When CoLa2P2Se in P-6m2 is calculated with PBEsol, the magnetic moment per atom is 0.50 μB per atom.